Computed values

formula  system  functional  remark  result
a-InGaZnO (In:Ga:Zn = 2:3:1)  O atom (bonded to 1 In and 2 Ga; 2.96 Å from the defect) at an O vacancy with one H 2.1 Å away (charge -1; as H on metal; the missing O was bonded to 1 In and 2 Ga; the metals nearest to the vacant site are Ga at 1.6 Å, Ga at 1.6 Å, In at 2.3 Å, Ga at 3.5 Å and Ga at 3.8 Å)  HSE06 on r2SCAN geometries  such values missed their lab check; a learned potential made the glass; metals trap two of the electrons, and in HSE06 such forms are almost never as stable as charge +1; the sign means little, as η is near 1  ¹⁷O QCC (C_Q) 4.61 MHz
amorphous In-Ga oxide (In:Ga = 1:5)  O atom (bonded to 2 In and 1 Ga; 3.27 Å from the defect) at an O vacancy holding two H (charge +2; as one H on metal and a hydroxyl; the missing O was bonded to 1 In and 2 Ga; nearest metals Ga at 1.8 Å, Ga at 1.9 Å, In at 2.3 Å, Ga at 3.1 Å and Ga at 3.3 Å)  LAK on r2SCAN geometries  such values missed their lab check; a learned potential made the glass  ¹⁷O QCC (C_Q) 5.83 MHz
amorphous In-Ga mixed oxide with a molar In-to-Ga ratio of 1:2  O atom (bonded to 1 In and 2 Ga; 3.20 Å from the defect) at interstitial H (charge -1; as a hydroxyl; nearest metals Ga at 2.4 Å, In at 2.6 Å, Ga at 2.7 Å, Ga at 2.8 Å and Ga at 3.1 Å)  HSE06 on r2SCAN geometries  such values missed their lab check; a learned potential made the glass; metals trap two of the electrons, and in HSE06 such forms are almost never as stable as charge +1; includes a lasting rearrangement of the glass  ¹⁷O QCC (C_Q) 6.61 MHz
amorphous In-Zn mixed oxide with a molar In-to-Zn ratio of 1:2  O atom (bonded to 4 Zn; to 3 Zn without the defect; 3.94 Å from the defect) at an O vacancy with one H 4.2 Å away (charge -1; as H on metal; the missing O was bonded to 2 In and 2 Zn; the metals nearest to the vacant site are In at 1.6 Å, Zn at 2.0 Å, Zn at 2.5 Å, In at 3.1 Å and Zn at 3.3 Å)  LAK on r2SCAN geometries  such values missed their lab check; a learned potential made the glass; it may ionize in a larger cell; metals trap two of the electrons, and in HSE06 such forms are almost never as stable as charge +1  ¹⁷O QCC (C_Q) 3.32 MHz
a-InGaZnO (In:Ga:Zn = 3:2:1)  O atom (bonded to 1 In and 2 Ga at 1.84 to 2.11 Å), no defects, quench #3  r2SCAN with semicore states  such values missed their lab check; a learned potential made the glass  ¹⁷O QCC (C_Q) 4.96 MHz
amorphous In-Ga-Zn oxide (In:Ga:Zn = 1:4:1)  O atom (bonded to 1 In, 1 Ga and 1 Zn; 3.44 Å from the defect) at an O vacancy holding one H (charge +1; as H on metal; the missing O was bonded to 2 Ga; nearest metals Ga at 1.8 Å, Ga at 2.4 Å, Zn at 2.7 Å, Ga at 2.9 Å and Zn at 3.0 Å)  LAK on r2SCAN geometries  such values missed their lab check; a learned potential made the glass  ¹⁷O QCC (C_Q) 5.50 MHz
a-InGaZnO (In:Ga:Zn = 1:2:1)  O atom (bonded to 1 Ga and 2 Zn at 1.80 to 1.93 Å), no defects, quench #6  r2SCAN with semicore states  such values missed their lab check; a learned potential made the glass  ¹⁷O QCC (C_Q) 5.15 MHz
a-InGaZnO (In:Ga:Zn = 1:1:4)  O atom (bonded to 1 In, 1 Ga and 2 Zn; 3.53 Å from the defect) at interstitial H (charge -1; as H on metal; nearest metals Zn at 1.6 Å, Zn at 1.7 Å, Ga at 3.0 Å, Ga at 3.1 Å and Zn at 3.6 Å)  LAK on r2SCAN geometries  such values missed their lab check; a learned potential made the glass; usually not the lowest form at this charge  ¹⁷O QCC (C_Q) 3.28 MHz
amorphous In-Zn mixed oxide with a molar In-to-Zn ratio of 1:3  O atom (bonded to 1 In and 3 Zn; 3.30 Å from the defect) at interstitial H (charge -1; as a hydroxyl; nearest metals In at 2.6 Å, Zn at 2.7 Å, In at 2.7 Å, Zn at 2.9 Å and Zn at 2.9 Å)  HSE06 on r2SCAN geometries  such values missed their lab check; a learned potential made the glass; it may ionize in a larger cell; metals trap two of the electrons, and in HSE06 such forms are almost never as stable as charge +1; includes a lasting rearrangement of the glass  ¹⁷O QCC (C_Q) 3.64 MHz
amorphous Ga-Zn mixed oxide with a molar Ga-to-Zn ratio of 1:1  O atom (bonded to 1 Ga and 2 Zn; 2.40 Å from the defect) at an O vacancy holding two H (charge 0; as two H on metals; the missing O was bonded to 2 Ga and 1 Zn; nearest metals Ga at 1.8 Å, Ga at 1.9 Å, Zn at 2.4 Å, Zn at 2.6 Å and Ga at 3.4 Å)  DFT-r2SCAN  such values missed their lab check; a learned potential made the glass; includes a lasting rearrangement of the glass  ¹⁷O QCC (C_Q) 3.34 MHz; electric-field-gradient (EFG) asymmetry η 0.85
amorphous Ga2O3  O atom (bonded to 3 Ga; 3.77 Å from the defect) at an O vacancy holding one H (charge +1; as H on metal; the missing O was bonded to 3 Ga; nearest metals Ga at 1.7 Å, Ga at 1.9 Å, Ga at 2.8 Å, Ga at 2.9 Å and Ga at 3.2 Å)  DFT-r2SCAN  such values missed their lab check; a learned potential made the glass  ¹⁷O QCC (C_Q) 4.91 MHz; electric-field-gradient (EFG) asymmetry η 0.43
amorphous Ga-Zn oxide (Ga:Zn = 1:5)  O atom (bonded to 2 Ga and 1 Zn at 1.84 to 1.88 Å), defect-free, quenched sample 4  LAK on r2SCAN geometries  such values missed their lab check; a learned potential made the glass  ¹⁷O QCC (C_Q) 4.49 MHz